Cs3BaCa2I9 (P-3m1) / r2SCAN+rVV10 / field gradient Vzz (Ba): -3.69 ×10²¹ V/m² / field gradient's asymmetry (Ba): 0.00 / quadrupole coupling size (Ba): 21.1 MHz / highest NQR line (Ba): 10.5 MHz / field gradient Vzz (Ca): 0.053 ×10²¹ V/m² / field gradient's asymmetry (Ca): 0.00
NaCuSnO3 (Pnma), 119Sn Mössbauer spectrum / r²SCAN / isomer shift against CaSnO3 or SnO2 (Sn): 0.30 mm/s / quadrupole splitting (Sn): -0.93 mm/s / field gradient Vzz (Sn): 9.94 ×10²¹ V/m² / field gradient's asymmetry (Sn): 0.89
Cs2AgCrCl6 (Fm-3m) / r2SCAN+U+rVV10 / distance to the next valence band of its spin: 0.00 eV
Ca2BiAs2 (P4/mbm) / r2SCAN+rVV10 / electrons per atom (filled shells, Bi 6s): 1.9 / band centre from the Fermi level (filled shells, Bi 6s): -10.68 eV / electrons per atom (filled shells, Bi 6p): 3.1 / electrons per atom (filled shells, As 4s): 1.8 / band centre from the Fermi level (filled shells, As 4s): -9.81 eV / electrons per atom (filled shells, As 4p): 4.4
Nb3Cu4Si4 (Immm) / r²SCAN / electrons per atom (filled shells, Nb 4d): 4.6 / band centre from the Fermi level (filled shells, Nb 4d): -2.69 eV / electrons per atom (filled shells, Cu 3d): 9.7 / band centre from the Fermi level (filled shells, Cu 3d): -4.39 eV / electrons per atom (filled shells, Si 3p): 3.1 / band centre from the Fermi level (filled shells, Si 3p): -4.35 eV
Gd2(CN2)NBr (Cmmm) / r²SCAN / electron effective mass: 0.91 electron masses
Sc7Rh2S2 (Imm2) / r²SCAN / reflectance (450 nm): 34 % / reflectance (550 nm): 40 % / reflectance (633 nm): 49 % / reflectance (650 nm): 50 %
Pd6CuGa2 (P4_2/mnm) / r²SCAN / formation energy: -0.47 eV per atom
V4CoRh4 (I4/mmm) / r²SCAN / mean Bader basin volume (V): 10.8 Å³ / mean Bader basin volume (Co): 11.2 Å³ / mean Bader basin volume (Rh): 16.2 Å³
ZrCuAu (I4mm) / r²SCAN / field gradient Vzz (Zr): 1.67 ×10²¹ V/m² / field gradient's asymmetry (Zr): 0.00 / quadrupole coupling size (Zr): 7.12 MHz / highest NQR line (Zr): 2.13 MHz / field gradient Vzz (Cu): 1.37 ×10²¹ V/m² / field gradient's asymmetry (Cu): 0.00
YNiIn4 (Cmcm) / r²SCAN / permittivity at 633 nm (ε1): -5.7 / permittivity at 633 nm (ε2): 28
Ti6ZnAl5 (Cmmm) / r²SCAN / volume: 16.0 Å³ per atom